## Ti2Sn [I4/mmm], (001) surface, 4.5 Å film
DFT (LDA) results
surface energy: 2.7 J/m2

## Cs2GeF2Cl4 [I4/mmm], (100) surface, 14.0 Å film
optPBE-vdW results
remark: doubtful: it includes the strain energy of another functional's geometry
surface energy: 0.2 J/m2

## TiNi2Si6 [P-3m1], (10-10) surface, 12.8 Å film
PET-OMat-S (machine-learned potential) results
surface energy: 1.4 J/m2

## Au$_{4}$CuGa [Cmmm], (010) slab, film 10.9 angstroms in thickness
r2SCAN+rVV10 results
surface energy: 1.2 J/m2

## NaCl-type LiI, (110) slab, film 4.2 angstroms in thickness
DFT (r2SCAN) results
surface energy: 0.1 J/m2

## La$_{3}$PdSn$_{3}$Ge$_{2}$ [P$\bar{6}$2m], (10$\bar{1}$0) slab, film 19.8 angstroms in thickness
PET-MAD-S 1.6 (machine-learned potential) results
surface energy: 0.7 J/m2

## CoAu$_{3}$Al$_{6}$ [P3m1], (11$\bar{2}$0) slab, film 6.3 angstroms in thickness
MACE-MPA-0 (machine-learned potential) results
surface energy: 1.1 J/m2

## K3Na2I5 [Immm], (010) surface, 6.8 Å film
SevenNet-l3i5 (machine-learned potential) results
surface energy: 0.1 J/m2

## KLiZnTe$_{2}$ [I$\bar{4}$m2], (100) slab, film 13.0 angstroms in thickness
PET-OMat-S (machine-learned potential) results
surface energy: 0.3 J/m2

## MoNi$_{5}$ [P$\bar{6}$2m], (10$\bar{1}$0) slab, film 3.8 angstroms in thickness
DFT-PBEsol results
surface energy: 2.9 J/m2

## L10 NbIr, (101) slab, film 11.4 angstroms in thickness
hybrid DFT (HSE06) results
remark: doubtful: it includes the strain energy of another functional's geometry
surface energy: 2.3 J/m2

## KAgInCl$_{6}$ [C2], (100) slab, film 10.4 angstroms in thickness
DFT (LDA) results
remark: doubtful: it includes the strain energy of another functional's geometry
surface energy: 0.3 J/m2

## Mo$_{3}$Cr [P4/mmm], (110) slab, film 4.3 angstroms in thickness
DFT (r2SCAN) results
surface energy: 2.9 J/m2

## CoAl [P3m1], (11$\bar{2}$0) slab, film 4.0 angstroms in thickness
HSE03 results
remark: doubtful: it includes the strain energy of another functional's geometry
surface energy: 1.5 J/m2

## SrO$_{2}$ [Cmcm], (100) slab, film 10.3 angstroms in thickness
hybrid DFT (HSE06) results
surface energy: 0.4 J/m2

## Al$_{2}$MoO$_{6}$ [P4$_{2}$/mnm], (100) slab, film 9.0 angstroms in thickness
hybrid DFT (HSE06) results
surface energy: 1.1 J/m2

## ordered W$_{1.5}$Mo$_{0.5}$Cr [P4/mmm], (110) slab, film 8.6 angstroms in thickness
BLYP results
remark: doubtful: it includes the strain energy of another functional's geometry
surface energy: 2.4 J/m2

## ZrRuCoGa [F-43m], (110) surface, 4.3 Å film
PET-OMat-S (machine-learned potential) results
surface energy: 1.7 J/m2

## ZnInGeAs$_{3}$ [Cm], (010) slab, film 6.1 angstroms in thickness
hybrid DFT (HSE06) results
remark: doubtful: it includes the strain energy of another functional's geometry
surface energy: 0.6 J/m2

## PtAl$_{4}$Ge [P4/mmm], (101) slab, film 6.9 angstroms in thickness
HISS+SOC results
remark: doubtful: it includes the strain energy of another functional's geometry
surface energy: 1.0 J/m2

## BaAgAsTe3 [P21/m], (110) surface, 11.6 Å film
TM results
remark: doubtful: it includes the strain energy of another functional's geometry
surface energy: 0.4 J/m2

## Sc$_{2}$Sb [P4/nmm], (101) slab, film 7.3 angstroms in thickness
r2SCAN+SOC results
remark: doubtful: it includes the strain energy of another functional's geometry
surface energy: 1.5 J/m2

## HgAsP [R3m], (11$\bar{2}$0) slab, film 3.5 angstroms in thickness
MACE-MPA-0 (machine-learned potential) results
surface energy: 0.3 J/m2

## AlCu [P2$_{1}$/m], (010) slab, film 8.0 angstroms in thickness
PET-OMAD-S (machine-learned potential) results
surface energy: 1.4 J/m2

## YAl$_{3}$O$_{6}$ [C2/c], (001) slab, film 10.2 angstroms in thickness
DFT (LDA) results
remark: doubtful: it includes the strain energy of another functional's geometry
surface energy: 1.7 J/m2

## LuVO$_{3}$ [Pnma], (100) slab, film 5.5 angstroms in thickness
hybrid DFT (HSE06) results
surface energy: 1.5 J/m2

## Ti$_{2}$TaMo$_{3}$ [P4mm], (110) slab, film 4.4 angstroms in thickness
PET-OMAD-S (machine-learned potential) results
surface energy: 2.4 J/m2

## La$_{6}$PAs$_{5}$ [C2/m], (010) slab, film 12.9 angstroms in thickness
GAM results
remark: doubtful: it includes the strain energy of another functional's geometry
surface energy: 0.9 J/m2

## Mn$_{4}$FePtNi$_{4}$ [P4/m], (110) slab, film 9.4 angstroms in thickness
PET-OMat-S (machine-learned potential) results
surface energy: 1.9 J/m2

## CuIn$_{2}$AsSe$_{2}$ [I$\bar{4}$m2], (100) slab, film 4.2 angstroms in thickness
DFT (LDA) results
remark: doubtful: it includes the strain energy of another functional's geometry
surface energy: 0.5 J/m2

## AgCdGaTe$_{3}$ [Cm], (010) slab, film 4.4 angstroms in thickness
DFT (r2SCAN) results
surface energy: 0.2 J/m2

## AuSnSb2 [Cmmm], (100) surface, 8.8 Å film
PET-OMat-S (machine-learned potential) results
surface energy: 0.3 J/m2